{"compound": "Ru(0001)-(1×1)-H with H in all fcc hollows", "system": "surface Ru atom (bonded to 2 H and 9 Ru; level with the adsorbate-free surface's top heavy atom) beside reacted Sn(NMe2)4 (split into C6H18N3Sn (on Ru) and C2H7N (with H from the slab, with no bond to the surface)), 0.99 nm⁻² coverage", "method": "r²SCAN ΔSCF on r²SCAN+rVV10 geometries", "remark": "its lab check passed, but had no case like this; other products may be lower", "core-level Ru 3d5/2 binding energy (from the Fermi level, calibrated to one measured line) [eV]": 279.70, "core-level Ru 3d5/2 binding-energy shift (relative to the substrate's own line) [eV]": -0.30, "initial-state part of the Ru 3d5/2 shift (relative to the substrate's own line) [eV]": -0.22, "final-state (screening) part of the Ru 3d5/2 shift (relative to the substrate's own line) [eV]": -0.08}